Computed values

## a free-standing (101) film of 6 cation layers cut from rutile (P42/mnm) GeO2, 2×1 cell, with 2 H2O taken up on each face per 46 Å² cell
r2SCAN+rVV10 results
remark: not checked against measurements
mean d(M–O_2c) at the surface: 1.80 Å
average Bader charge of 2-fold coordinated surface O: -1.24 e
mean d(M–O_3c) at the surface: 1.92 Å
average Bader charge of 3-fold coordinated surface O: -1.28 e
average metal–OH bond length of surface μ_1-OH: 1.84 Å
average Bader charge of surface OH bonded to 1 cation: -0.62 e

## gaseous WF5, name: tungsten pentafluoride
ωB97M-V//ωB97X-D3(BJ) results
cation relaxation energy (E_relaxed − E_neutral geometry): -0.57 eV
energy of the relaxed anion relative to the anion at the neutral geometry: -0.70 eV